First-principles data

crystal; symmetry; functional; net moment [μB/atom]
GaS; R-3m; HSE06+D3; 0.00